| Formula | Space group | Theory | B0 [GPa] |
|---|---|---|---|
| tetragonal InPd3Y2 | P4/mmm, tetragonal | PET-OMat-S (machine-learned potential) | 91 |